DFT results

tetragonal La5AuSi2 [I4/mcm]; DFT (r2SCAN); shear modulus: 16.1 GPa; Young's modulus: 43.7 GPa; Poisson ratio: 0.36; density: 6.78 g/cm³; hydrostatic bulk modulus: 48.2 GPa; universal anisotropy index: 0.50
monoclinic Hf2Nb2C3 [C2/m]; DFT (r2SCAN); shear modulus: 146 GPa; Young's modulus: 357 GPa; Poisson ratio: 0.23; density: 10.2 g/cm³; hydrostatic bulk modulus: 216 GPa; universal anisotropy index: 0.17